Co7Al in Fm-3m, Ir substituting for Co (next to 12 Co), 1 in 28 by N12 (remark: doubtful: it includes the strain energy of another functional's geometry) -> substitution energy -0.3 eV
La$_{2}$BiO$_{2}$ in I4/mmm, no. 139, Cd-on-Bi substitution, 1 in 5 by r2SCAN+rVV10+SOC -> substitution energy 1.4 eV
InB$_{4}$P$_{5}$ in Imm2, no. 44, Si-on-In substitution, 1 in 5 by PET-OMAD-S (machine-learned potential) -> substitution energy -0.6 eV
Cs2Rb2OBr2 in I4/mmm, Cl substituting for O, 1 in 5 by r2SCAN meta-GGA -> substitution energy 0.0 eV
Ca2CuO3 in Immm, Cl substituting for O (next to 2 Cu), 1 in 15 by SevenNet-0 (machine-learned potential) -> substitution energy 2.2 eV
PtNi$_{2}$Cu$_{5}$ in Pbam, no. 55, Zn-on-Pt substitution, 1 in 4 by r2SCAN+SOC (remark: doubtful: it includes the strain energy of another functional's geometry) -> substitution energy -0.2 eV
IrNiGe2Si2 in R-3m, Bi substituting for Ge, 1 in 8 by DFT-LDA (remark: doubtful: it includes the strain energy of another functional's geometry) -> substitution energy 1.7 eV
In$_{6}$N$_{3}$PAs$_{2}$ in Cm, no. 8, O-on-N substitution (site 2 of 3), 1 in 9 by DFT-LDA (remark: doubtful: it includes the strain energy of another functional's geometry) -> substitution energy -2.5 eV
Ti3SiO8 in Pm, Bi substituting for Ti (site 3 of 3), 1 in 6 by r2SCAN meta-GGA -> substitution energy 8.3 eV
ordered In$_{0.25}$Ga$_{0.25}$Al$_{0.5}$P in I$\bar{4}$, no. 82, Cd-on-Al substitution (site 2 of 2), 1 in 10 by PET-OMat-S (machine-learned potential) -> substitution energy 1.4 eV
NbIr in Pmma, Cu substituting for Nb (site 2 of 2), 1 in 12 by HSE06 hybrid DFT -> substitution energy 1.2 eV
chalcopyrite CuInSe$_{2}$ in I$\bar{4}$2d, no. 122, Na-on-In substitution, 1 in 8 by DFT-LDA (remark: doubtful: it includes the strain energy of another functional's geometry) -> substitution energy 0.2 eV